Mn3FeAl4 [P4/mmm] by PBEsol+SOC → density of states N(E) averaged over approximately EF ± 0.2 eV 0.762 states/eV per atom, largest atomic spin magnetic moment 2.010 μB, maximum absolute site-resolved orbital moment m_orb 0.051 μB